DFT results

At the RPBE level, a 2-atom Au cluster on Ru(0001), with a full layer of H in fcc hollows (lowest form found, unreacted with the surface) (remark: the same calculation in r2SCAN+rVV10 missed its lab check; rests on an intact structure that is metastable against reacting with the surface) shows an Eb = [n E_adatom/slab − E_cluster/slab − (n − 1) E_slab]/n of 0.32 eV, an adatom detachment energy (one atom, final state an isolated adatom) of 0.64 eV, an energy per atom relative to the bulk metal of 0.86 eV and a cluster binding energy per atom with respect to atoms in vacuum (> 0 if bound) of 1.59 eV. According to HSE06 on r²SCAN geometries, an O atom (bonded to 1 Ga and 2 Zn; 2.67 Å from the defect) at an O vacancy holding one H (charge +1; as H on metal; the missing O was bonded to 1 In and 3 Ga; nearest metals Ga at 1.6 Å, Ga at 2.3 Å, In at 2.4 Å, Ga at 2.5 Å and Ga at 3.1 Å) in amorphous In-Ga-Zn-O (In:Ga:Zn = 1:3:2) (remark: such values missed their lab check; a learned potential made the glass; the sign means little, as η is near 1) has a ¹⁷O C_Q of -4.31 MHz. At the ωB97X-D3(BJ) level, the SiCl3 + H2 abstraction channel of the gas-phase H + SiHCl3 reaction shows an entropy of the doublet transition state relative to the separated reactants at 298 K and 1 bar of -86.8 J/(mol K) and a zero-point energy of the doublet transition state relative to the separated reactants of -3.6 kJ/mol. According to rev-vdW-DF2//r²SCAN+rVV10, the reaction Hf(NMe2)4 → Hf(NMe2)3* + NMe2* (Hf(NMe2)4 = tetrakis(dimethylamido)hafnium) at a full inhibitor layer of bis(dimethylamino)dimethylsilane (bound by SiMe2(NMe2)2 → SiC6H17N2* + ½ H2; 0.7 per nm²) on bare Co(0001) (1.47 nm² cell) (remark: not checked against measurements; the inhibitors move aside, over an unknown barrier) has a reaction energy from the separated reactants to the adsorbed products of -1.96 eV.